Simulation summary

crystal	case	method	result
gaseous MnF3⁺	quartet, cation of: manganese trifluoride	ωB97X-D3(BJ)	r(Mn-F) (center to ligand) 1.635 Å; F-Mn-F bond angle 120 °
gaseous MnF	name: manganese monofluoride	ωB97X-D3(BJ)	d(Mn–F) 1.837 Å
gaseous MnF4⁻	quintet, anion of: manganese tetrafluoride	ωB97X-D3(BJ)	r(Mn-F) (center to ligand) 1.810 Å; narrowest F–Mn–F angle 94 °; maximum bond angle θ(F-Mn-F) 151 °